formula  symmetry  system  functional  remark  result
gas-phase reaction AlH2(OiPr) → AlH3 + Me2CO  -  -  PBE0-D3(BJ)  not checked against measurements  reaction enthalpy at 298 K 187.1 kJ/mol; reaction entropy at 298 K and 1 bar 152 J/(mol K)
Al7BN8  Cm  Sb on B's site, an ordered alloy  r²SCAN  this charge state isn't settled  distance from the Sb atom to its nearest neighbour, N (charge -4) 2.15 Å; displacement of the Sb atom from the lattice site (charge -4) 0.09 Å